First-principles data

the gas-phase dissociative electron attachment e⁻ + Co(O2CH) → Co + O2CH⁻
functional: B2GP-PLYP-D3(BJ)//ωB97X-D3(BJ)
remark: not checked against measurements; spin-contaminated; an electronic state is unsure
0 K thermochemical threshold energy: -0.09 eV

AlN [P63mc], slip by 1/3[-12-10] on (10-10), between atomic planes 0.90 Å apart, between its closer planes
functional: LDA on r2SCAN geometries
remark: not checked against measurements
unstable stacking fault energy γ_usf with in-plane relaxation also allowed: 3872 mJ/m²